Calculated properties

SiH3 adsorbed on the O-precovered (14.5 nm⁻²), Si-terminated (112) surface of tetragonal WSi2, surface cell area 1.24 nm²
functional: optB88-vdW//rev-vdW-DF2
remark: the same calculation in rev-vdW-DF2 missed its lab check on clean surfaces; the surface itself rearranges; an adsorbed state may be short-lived; the layer has a lower arrangement that the search missed; may include a further rebuilding of the surface
change in adsorption energy from the clean surface (positive if weaker): 0.92 eV

IrCl(CO)3 adsorbed on Ir(111) precovered with 7.8 O per nm², 1.03 nm² cell
functional: rev-vdW-DF2
remark: this method missed its lab check on clean surfaces; it may split as it lands
change in adsorption energy from the clean surface (positive if weaker): 1.37 eV

CH3CHOH adsorbed on Mo(110) precovered with 1.1 PhMe per nm², surface cell area 1.75 nm²
functional: RPBE//rev-vdW-DF2
remark: the same calculation in rev-vdW-DF2 missed its lab check on clean surfaces; the clean surface's cell may differ in width
change in adsorption energy from the clean surface (positive if weaker): 0.07 eV

CH3O adsorbed on Ru(0001) precovered with 0.6 cymene per nm², 1.59 nm² cell, cymene: p-cymene
functional: r2SCAN+rVV10//rev-vdW-DF2
remark: the same calculation in rev-vdW-DF2 missed its lab check on clean surfaces; the clean surface's cell may differ in width
change in adsorption energy from the clean surface (positive if weaker): 0.08 eV

SiH2Cl2 adsorbed on Si-terminated TaSi2(10-12) precovered with 9.2 Cl per nm², surface cell area 1.53 nm²
functional: optB88-vdW//rev-vdW-DF2
remark: the same calculation in rev-vdW-DF2 missed its lab check on clean surfaces; the surface itself rearranges; the layer rearranges into a lower form than its reference; it may split as it lands; an adsorbed state may be short-lived; may include a further rebuilding of the surface; the layer is metastable; it binds differently on the clean surface
change in adsorption energy from the clean surface (positive if weaker): 0.31 eV

HCHO adsorbed on the (111) face of rhodium already covered with 1.9 cyclopentadienyl ligands per square nanometer, surface cell area 1.57 nm²
functional: RPBE//rev-vdW-DF2
remark: the same calculation in rev-vdW-DF2 missed its lab check on clean surfaces; the clean surface's cell may differ in width
change in adsorption energy from the clean surface (positive if weaker): 0.08 eV

SiH2I adsorbed on Si-terminated IrSi(011) (axes b < a < c) carrying 7.6 preadsorbed Si per nm², surface cell area 1.57 nm²
functional: rev-vdW-DF2
remark: this method missed its lab check on clean surfaces; an adsorbed state may be short-lived
change in adsorption energy from the clean surface (positive if weaker): 1.00 eV

SiH3N(CH3)2 adsorbate on the CoSi(100) slab with mixed Co–Si termination and a pre-existing Cl adlayer of 8.5 atoms/nm², surface cell area 1.17 nm²
functional: rev-vdW-DF2
remark: this method missed its lab check on clean surfaces; the surface itself rearranges; an adsorbed state may be short-lived; it may split as it lands; it binds differently on the clean surface
change in adsorption energy from the clean surface (positive if weaker): 1.63 eV

CoCl adsorbate on the CoAl(110) slab with mixed Al–Co termination and a pre-existing H adlayer of 6.6 atoms/nm², surface cell area 0.91 nm²
functional: RPBE//rev-vdW-DF2
remark: the same calculation in rev-vdW-DF2 missed its lab check on clean surfaces; the program warned about an electronic state
change in adsorption energy from the clean surface (positive if weaker): 0.10 eV

Ni(EtCp)2 adsorbed on Al/Ni-terminated NiAl(110) precovered with 21.9 Ni per nm², surface cell area 1.64 nm²
functional: optB88-vdW//rev-vdW-DF2
remark: the same calculation in rev-vdW-DF2 missed its lab check on clean surfaces; the program warned about an electronic state; it binds differently on the clean surface
change in adsorption energy from the clean surface (positive if weaker): -1.28 eV

SiH3CH3 on Si-terminated NbSi2(10-12) with 7.8 preadsorbed CH3 per nm², surface cell area 1.53 nm²
functional: r2SCAN+rVV10//rev-vdW-DF2
remark: the same calculation in rev-vdW-DF2 missed its lab check on clean surfaces; the surface itself rearranges; may include a further rebuilding of the surface; it binds differently on the clean surface
change in adsorption energy from the clean surface (positive if weaker): 0.68 eV

SiH2Cl2 adsorbed on a silicon-terminated C54 TiSi2(111) surface already carrying 4.4 CH3CH(CH3)O per square nanometer, surface cell area 1.36 nm²
functional: r2SCAN+rVV10//rev-vdW-DF2
remark: the same calculation in rev-vdW-DF2 missed its lab check on clean surfaces; the surface itself rearranges; the layer rearranges into a lower form than its reference; an adsorbed state may be short-lived; the search may have missed a lower arrangement of the layer; it binds differently on the clean surface
change in adsorption energy from the clean surface (positive if weaker): 0.21 eV

AlCl3 adsorbed on Al-terminated RuAl(100) precovered with 2.5 Me-amd per nm², 1.61 nm² cell, Me-amd: N,N'-dimethylacetamidinate
functional: optB88-vdW//rev-vdW-DF2
remark: the same calculation in rev-vdW-DF2 missed its lab check on clean surfaces; the layer rearranges into a higher form than its reference, and a lower one may exist; the clean surface's cell may differ in width
change in adsorption energy from the clean surface (positive if weaker): 0.05 eV

SiH3CH3 adsorbed on the Mo-precovered (19.4 nm⁻²), Si-terminated (112) surface of tetragonal MoSi2, surface cell area 1.24 nm²
functional: optB88-vdW//rev-vdW-DF2
remark: the same calculation in rev-vdW-DF2 missed its lab check on clean surfaces; an adsorbed state may be short-lived; it may split as it lands; it binds differently on the clean surface
change in adsorption energy from the clean surface (positive if weaker): -1.70 eV